initially bare monoclinic HfO2 (-111) surface at a HCl coverage of 6.9 nm⁻², 1.31 nm² surface cell by rev-vdW-DF2//r2SCAN+rVV10 (remark: a rebuilt layer, which a real surface needn't reach) → modification-induced vacuum level shift, measured against the potential deep inside the slab 1.30 eV
HF-covered hydroxylated anatase TiO2(001) (terminal OH density 4.7 nm⁻², HF coverage 1.6 nm⁻²), 1.28 nm² surface cell by HSE06//r2SCAN+rVV10 (remark: a rebuilt layer, which a real surface needn't reach) → modification-induced vacuum level shift, measured against the potential deep inside the slab -0.36 eV
Si(111):H with one H on every top-layer Si atom, plus 3.5 adsorbed H per nm², 1.15 nm² surface cell by rev-vdW-DF2//r2SCAN+rVV10 (remark: a rebuilt layer, which a real surface needn't reach; r2SCAN+rVV10 missed its lab check on level shifts) → modification-induced vacuum level shift, measured against the potential deep inside the slab 0.12 eV
fluorinated bixbyite In2O3(111), with 3.4 bridging F per nm², after replacing 1.1 O per nm² by 2 F each, 1.78 nm² cell by RPBE//r2SCAN+rVV10 → modification-induced vacuum level shift, measured against the potential deep inside the slab 0.03 eV
a rearranged form of amorphous Si3N4 with NH2 and NH, after replacing 2.6 NH2 per nm² by Cl, 1.16 nm² cell by r2SCAN+rVV10 (remark: one patch of a glass that a learned potential made) → modification-induced vacuum level shift, measured against the potential deep inside the slab 0.90 eV